* La-doped wurtzite Al0.83Sc0.17N with La on 8.33% of cation sites, single-domain, fully relaxed Al36Sc8La4N48 supercell, one special quasi-random structure: r²SCAN+rVV10 (remark: not checked against measurements) e33 2.05 C/m2, e31 -0.64 C/m2, e15 -0.43 C/m2, e31,f -1.57 C/m2
* initially unpassivated NiAl(110) with iodine adsorbed to an areal density of 8.7 atoms/nm², removal of one surface atom as NiI2(g), 0.92 nm² slab cell: rev-vdW-DF2//r²SCAN+rVV10 (remark: not checked against measurements; a rebuilt layer, which a real surface needn't reach; an upper bound) ΔE_removal at the most favorable site found, with any ligands drawn from the surface 3.74 eV
* an isolated pair of neutral Cl and Os atoms, lowest electronic state found, classical scattering by the repulsive part of the potential, by centre-of-mass energy: scalar-relativistic Hartree-Fock (remark: not checked against measurements) σ_m at 100 eV 4.15 Å², σ_m at 300 eV 2.60 Å², σ_m at 1000 eV 1.40 Å², σ_m at 3000 eV 0.720 Å²
* bare Mo(110) surface, tricarbonyl(cycloheptatriene)molybdenum adsorbed on a full inhibitor layer of aniline (bound by aniline → C6H6N* + ½ H2; 2.6 per nm²), in-plane cell area 1.54 nm², pressure of the gas 10 Pa: transition-state theory on r²SCAN+rVV10 (remark: not checked against measurements; with estimated vibrations) log10 of the fractional coverage of physisorbed or chemisorbed intact molecules in equilibrium with the gas at 250 °C, not counting reactions -7.7
* amorphous indium gallium zinc oxide with an atomic ratio of In:Ga:Zn = 4:2:3, Ga atom (bonded to 4 O; 3.28 Å from the defect) at an O vacancy holding two H (charge 0; as two H on metals; the missing O was bonded to 3 In; nearest metals In at 1.9 Å, In at 2.2 Å, In at 2.3 Å, Zn at 2.9 Å and Zn at 3.2 Å): r2SCAN (remark: such values missed their lab check; a learned potential made the glass; the sign means little, as η is near 1) ⁷¹Ga quadrupolar coupling constant C_Q -16.9 MHz, quadrupolar asymmetry 0.99
* gas-phase ion-pair formation e⁻ + MoCpCl → MoCl⁺ + Cp⁻ + e⁻: ωB97M-V//ωB97X-D3(BJ) (remark: not checked against measurements) 0 K thermochemical threshold energy 10.05 eV
* Ni interstitial within a freestanding 2H-WS2 monolayer: dielectric-dependent range-separated hybrid r²SCAN equilibrium charge state at midgap 0.00 e, largest stable q (signed) 1 e, lower end of the range of stable charges 0.00 e
* 4H-carborundum, Mg interstitial defect, μ_i = μ_i(pure element) for every species: r²SCAN with HSE06 band edges (remark: a lower state may be missing; not checked against measurements) ΔH_f (E_F = E_VBM + E_g/2) 5.16 eV, thermodynamically stable charge state at E_F = E_VBM + E_g/2 2 e